InGaAsP [No. 8] by DFT-PBE => energy difference ΔE with respect to the Pmc21 ordered configuration 11.26 meV per atom
ZrPtSe4 [P-3m1] by PBE+D3(BJ) => V/N 22.2 A^3/atom